First-principles data

## ZnPb$_{2}$SSe$_{2}$ (I-4m2, No. 119)
r2SCAN results
mean electron mass: 0.53 m_e

## AlGaIn₄P₆ (Cm, monoclinic), uniaxially strained by -3% along [100]
r2SCAN results
mean electron mass: 0.16 m_e

## cubic strontium chloride, biaxially strained by +2% in the (001) plane
r²SCAN+D3(BJ)-ATM results
mean electron mass: 0.40 m_e

## SnPbI$_{6}$ (R3, No. 146), uniaxial ε_[11-20] = -2.4%, ε$_{⊥}$ = 0
PBEsol+D3 results
remark: doubtful
mean electron mass: 0.90 m_e

## InSbOF$_{5}$ (C2/m, No. 12), under +6.75% shear between [001] and [010]
PBEsol results
mean electron mass: 0.39 m_e

## ScTaO$_{4}$ (scandium tantalate) (I-4m2, No. 119), +3% uniaxial deformation along [100]
LDA results
mean electron mass: 0.48 m_e

## Hf4S7Se (R3m)
PBE results
mean electron mass: 0.31 m_e

## Ta$_{3}$SbO$_{10}$ (Pmm2, No. 25)
PBEsol results
mean electron mass: 0.61 m_e

## Zn₂HfSnO₆ (R3, rhombohedral), at a pressure of 4 GPa
r2SCAN results
mean electron mass: 0.32 m_e

## ordered MoSe$_{1.5}$Te$_{0.5}$ (P3m1, No. 156), biaxially strained by -0.75% in the (0001) plane
LDA (VWN) results
mean electron mass: 0.49 m_e

## ScN (P63/mmc), +3.38% shear strain between [0001] and [1-100]
LDA results
remark: doubtful: the gap is so narrow that the bands may be inverted
mean electron mass: 0.31 m_e

## W2MoO9 (Cmmm), +1.5% uniaxial strain along [001], other dimensions held
PBEsol results
remark: doubtful: the gap is so narrow that the bands may be inverted
mean electron mass: 0.22 m_e

## NbScSr$_{2}$O$_{6}$ (P4/mmm, No. 123)
r2SCAN results
remark: doubtful
mean electron mass: 0.46 m_e

## ordered InGa$_{0.5}$Al$_{0.5}$O$_{3}$ (Cm, No. 8), under +6.75% shear between [100] and [010]
optB88-vdW results
mean electron mass: 0.19 m_e

## Sn$_{3}$Hf$_{2}$O$_{10}$ (R-3m, No. 166)
RPBE results
mean electron mass: 0.29 m_e

## HfSi$_{5}$N$_{8}$ (Pm, No. 6)
GFN1-xTB (tight binding) results
remark: doubtful
mean electron mass: 6.02 m_e

## ordered Cs$_{0.5}$Li$_{1.5}$S (P-3m1, No. 164), biaxially strained by +1% in the (0001) plane
PBE results
mean electron mass: 0.44 m_e

## ZrK$_{4}$CO$_{6}$ (Imm2, No. 44)
PBEsol results
mean electron mass: 0.58 m_e

## ZrAl$_{2}$O$_{5}$ (Cmcm, No. 63)
r2SCAN results
mean electron mass: 1.45 m_e

## ordered In$_{0.25}$Ga$_{0.75}$Se$_{0.5}$S$_{0.5}$ (P3m1, No. 156), biaxially strained by +3% in the (0001) plane
PBE+D3(BJ) results
mean electron mass: 0.09 m_e

## ordered MoSe$_{1.25}$S$_{0.75}$ (Cm, No. 8), uniaxial ε_[010] = +1%, ε$_{⊥}$ = 0
r²SCAN+D3(BJ) results
remark: doubtful
mean electron mass: 0.88 m_e

## ScHF2 (P4/mmm)
PBEsol results
remark: doubtful
mean electron mass: 1.92 m_e

## Rb2CaZnF6 (P4/mmm)
PBEsol results
mean electron mass: 0.55 m_e

## Sc$_{2}$BiAlO$_{6}$ (R32, No. 155)
AM05 results
mean electron mass: 0.91 m_e

## Ga4PAs3 (Amm2), +1.5% biaxial strain in the (001) plane
PBEsol results
mean electron mass: 0.04 m_e
expt.: GaP0.25As0.75 (alloy, F-43m): electron mass = 0.15 m_e (5.7e+18 carriers per cm³, 300 K, n-type, reflectivity and Faraday rotation)

## TiO$_{2}$ (titania) (C222$_{1}$, No. 20)
PBEsol results
mean electron mass: 1.01 m_e
expt.: TiO2 (anatase, I41/amd): electron mass = 1 m_e (single crystal)

## ordered ZnS$_{0.75}$Te$_{0.25}$ (Cm, No. 8)
mBJ results
mean electron mass: 0.27 m_e

## ordered Ga$_{0.5}$Al$_{0.5}$N (R-3m, No. 166), at a pressure of 12 GPa
r²SCAN+rVV10 results
mean electron mass: 0.34 m_e

## Sc$_{5}$InN$_{6}$ (R32, No. 155)
PBEsol results
mean electron mass: 0.52 m_e

## ordered CdTe$_{0.75}$Se$_{0.25}$ (P-43m, No. 215)
PBEsol results
mean electron mass: 0.05 m_e

## TiSnPb$_{2}$O$_{6}$ (Fm-3m, No. 225)
PBEsol+U results
mean electron mass: 0.28 m_e

## luzonite-type Al$_{0.25}$Ga$_{0.75}$As
PBE results
mean electron mass: 0.03 m_e